Simulation summary

gaseous SbH(tBu)2⁻, doublet, anion of: bis(tert-butyl)hydridoantimony by ωB97X-D3(BJ) (remark: the ion is at best metastable) => charge on the Sb atom from Hirshfeld population analysis (HPA) -0.06 e, net Hirshfeld charge on the single-atom hydrogen ligand of the central antimony -0.10 e, Hirshfeld charge on each tert-butyl ligand -0.42 e, unpaired spin population on antimony from Hirshfeld analysis 0.48, net Hirshfeld spin population at the lone H ligand of the central Sb 0.02, Hirshfeld spin population on each tert-butyl ligand 0.25